Simulation summary

Calculations on Cr₃Pd₂ (space group No. 139) with r2SCAN+SOC yield a density of states within about 0.2 eV of the Fermi level of 0.937 states/eV per atom.
With vdW-DF, we obtain for a (100)-oriented film of Ag₂CuMg (~10 Å slab cut parallel to the {110} planes of the tetragonal parent structure) a density of states within about 0.2 eV of the Fermi level of 0.337 states/eV per atom.
With PBEsol, we obtain for an ordered W₁.₅Mo₁.₅Al(101̄0) slab (space group No. 155) (4.0 Å thick film) a density of states within about 0.2 eV of the Fermi level of 0.948 states/eV per atom.
Calculations on a (100)-oriented film of GeIrLa₂ (thickness: approx. 11 Å, indexing: ordered cell) with rVV10 yield a density of states within about 0.2 eV of the Fermi level of 0.853 states/eV per atom.
With LDA, we obtain for tin arsenide (space group No. 160) a density of states within about 0.2 eV of the Fermi level of 0.080 states/eV per atom.
With LDA, we obtain for an atomically thin sheet of NbS₈Zr₃ (space group No. 166) (number of layers: 2) a density of states within about 0.2 eV of the Fermi level of 0.400 states/eV per atom.
With rVV10, we obtain for an atomically thin sheet of As₂CuSe (space group No. 156) (1 monolayer) a density of states within about 0.2 eV of the Fermi level of 0.544 states/eV per atom.
Calculations on a Ca₄La(112̄0) slab (space group No. 166) (5.7 Å thick film) with r2SCAN+SOC yield a density of states within about 0.2 eV of the Fermi level of 1.386 states/eV per atom.
With AM05, we obtain for the (010) surface of Ba3Ag2Sn2 (space group C2/m) (7.4 Å film) a density of states within about 0.2 eV of the Fermi level of 0.609 states/eV per atom.
Calculations on a Cu₅Pt₄(001) slab (space group No. 139) (5.7 Å thick film) with WC yield a density of states within about 0.2 eV of the Fermi level of 0.962 states/eV per atom.
Calculations on a (110)-oriented film of PdSn (thickness ≈ 10 Å, Ge substituted for the outermost Sn) with PBEsol yield a density of states within about 0.2 eV of the Fermi level of 0.376 states/eV per atom.
Calculations on Au₄Y (space group No. 12) with r²SCAN yield a density of states within about 0.2 eV of the Fermi level of 0.274 states/eV per atom.
With HSE06, we obtain for a Mo₂NiW₃(010) slab (space group No. 38) (9.7 Å thick film) a density of states within about 0.2 eV of the Fermi level of 0.583 states/eV per atom.
With HSE06, we obtain for Hf6ZnSn2 (space group P-62m) a density of states within about 0.2 eV of the Fermi level of 0.569 states/eV per atom.
With PBEsol, we obtain for a Ca₃Co₄Ga₂(001) slab (space group No. 12) (7.7 Å thick film) (remark: doubtful) a density of states within about 0.2 eV of the Fermi level of 0.932 states/eV per atom and a spin polarisation near the Fermi level of -37.97 %.
Calculations on a C₂GeHf₄Si(112̄0) slab (space group No. 187) (6.5 Å thick film) with r2SCAN+D3(BJ) (remark: doubtful: this method may have relaxed the cell to another structure than the given one) yield a density of states within about 0.2 eV of the Fermi level of 0.511 states/eV per atom.